Calculated properties

At the r2SCAN meta-GGA level, tetragonal NiAg2Zn5 (1 0 0) (I4/mmm, No. 139) (thickness t = 10.0 Å) shows a calculated E_gap of 0.00 eV.

At the GW (G₀W₀@r2SCAN) level, BiSbP2S2 (P1) shows a calculated E_gap of 1.51 eV.

At the HSE06 hybrid DFT level, monoclinic RbGaP (0 1 0) (C2/m, No. 12) (thickness t = 9.9 Å) shows a calculated E_gap of 0.96 eV.

At the HSE06 hybrid DFT level, V3W3Cr2 (Immm) shows a calculated E_gap of 0.00 eV.